1. SrAl$_2$HfO$_6$ (R32, No. 155): DFT (LDA) calculated electronic band gap 3.80 eV
2. MgHg$_4$S$_5$ (P3m1, No. 156), ordered P3m1 structure with 10% unlike-atom pairs: r2SCAN-L (remark: doubtful: the gap is so narrow that the bands may be crossed or inverted) calculated electronic band gap 0.09 eV